{"formula": "CaB4", "sg": "P4/mbm", "xc": "r²SCAN", "K_0 [GPa]": 149}